Task: estimate the r²SCAN result for a (10-11) surface slab of Pd7Ag2 intermetallic (about 11 Å thick ({311} on the underlying cubic axes), with Au for the outermost Ag).
Answer: electron work function 5.09 eV

Task: estimate the HSE06 result for a (11-20) slab of PdAuNiSn2 intermetallic (space group P3m1) (8.7 Å film) (remark: doubtful: it includes the strain energy of another functional's geometry).
Answer: surface energy per unit area 0.89 J/m²

Q: What does SOGGA give for Ti8C3P2N3 (space group P-3m1)?
A: The mean density of states in a window of roughly ±0.4 eV centred on EF is 0.337 states/eV per atom, the Voigt–Reuss–Hill shear modulus is 163.1 GPa, the modulus of elasticity (Hill average) is 399.9 GPa, the elastic constant C11 is 417.7 GPa, the elastic constant C12 is 135.6 GPa and the elastic constant C13 is 160.3 GPa.

Q: What does AM05 give for a Cd-for-Si substitution (Cd_Si) in B20 CoSi (1 in 16) (remark: doubtful)?
A: The total spin magnetic moment of the cell is 0.014 Bohr magnetons.